Calculated properties

Q: What does LDA give for anatase-type TiO2 containing 2 interstitial Li and 2 Ti-site Ga for every 8 formula units (lowest-energy configuration in the search, zero-stress geometry, symmetry P-1, a ≤ b along the parent anatase axes) (remark: the same calculation in r2SCAN+rVV10 missed its lab check)?
A: The frequency of the a-polarised soft phonon is 129 1/cm, the wavenumber of the soft transverse optical phonon polarised along b is 202 1/cm, the c-axis soft-mode frequency is 353 1/cm, the soft-mode fraction of the ionic dielectric constant along a is 0.46, the soft-mode fraction of the ionic dielectric tensor component ε_ion,bb is 0.30 and the soft-mode dielectric strength normalised to the sum over all polar phonons (E ∥ c) is 0.10.